{"formula": "chlorine diffusion along the Σ=5 (001) twist boundary of face-centred cubic Rh", "xc": "RPBE", "remark": "the same calculation in r2SCAN missed its lab check; may depend on the cell's width", "energy of the Cl interstitial or interstitialcy above the most stable state of Cl there [eV]": 0.98}